AuCu3-type LuGa3 was studied in r²SCAN, where its computed E_gap equals 0.00 eV. Measurements on it find a band gap of 0 eV (a metal, no gap).

Within HSE06, wurtzite-derived cadmium germanium nitride is found to have a computed E_gap of 2.27 eV.

Zn3TeS2 (Cc) was studied in r²SCAN, where its computed E_gap equals 2.04 eV.

ordered Mg0.5Hg0.5Se (I-42d) was studied in HSE06, where its computed E_gap equals 1.65 eV.

LaMoN3 (C2/c) was studied in HSE06, where its computed E_gap equals 3.09 eV.

Sr4Bi2O (I4mm) was studied in r2SCAN+rVV10, where its computed E_gap equals 1.25 eV.

TlLaF4 (P4/mmm) was studied in G0W0 with spin-orbit coupling, where its computed E_gap equals 6.57 eV.

Within HSE06, Tl2ZrO3 (Pnma) is found to have a computed E_gap of 2.64 eV.